Relaxed structures from a DFT study of the gas-phase protolysis WO(NH2)Cl3 + NH3 → WO(NH2)2Cl2 + HCl

They can include metastable forms and fragments. Learned potentials proposed many of the starting structures.

A free molecule (3 Cl, 2 H, 1 N, 1 O and 1 W atoms, singlet), relaxed in ωB97X-D3(BJ):
8
pbc="F F F"
W 0.002 0.301 0.494
Cl 1.018 0.966 2.471
Cl -0.112 -1.764 1.526
Cl 1.555 1.68 -0.51
N -0.264 -0.587 -1.189
H -1.11 -0.455 -1.727
H 0.374 -1.225 -1.647
O -1.464 1.083 0.583

The reactants' complex (3 Cl, 5 H, 2 N, 1 O and 1 W atoms, singlet), relaxed in ωB97X-D3(BJ):
12
pbc="F F F"
W -0.207 0.092 0.37
Cl 0.707 -2.099 -0.229
Cl 1.99 0.674 0.914
Cl -1.994 -0.454 -1.035
N -0.763 -0.74 1.99
H -0.578 -1.717 2.177
H -1.259 -0.27 2.736
O -0.817 1.619 0.733
N 0.627 0.682 -1.679
H 1.344 1.397 -1.608
H -0.104 0.981 -2.318
H 1.053 -0.165 -2.051
